| Compound | Space group | Functional | Remark | Highest zone-center phonon [cm⁻¹] |
|---|---|---|---|---|
| monoclinic Li₁₁TiSb₅ | Cm | r2SCAN meta-GGA | without LO-TO splitting | 418 |